thermal ALD of ruthenium films on the Ru(0001) substrate by sequential exposures to [Ru(acac)3] and Zn(C₂H₅)₂, doses: 10 Pa for 2 s then 100 Pa for 10 s, with 5 s purges, acac: acetylacetonate by a mean-field microkinetic model on r2SCAN+rVV10//rev-vdW-DF2 (worse than guessing on published processes) (remark: this model missed its lab check; the model has no sink for the precursor's carbon, so any that stays limits growth; the cycles deposit an excess of the co-reactant's metal, with solid C favoured; the co-reactant alone keeps depositing its own metal) => net number of Ru atoms deposited per unit area per cycle at 100 °C 0.00 atoms/nm²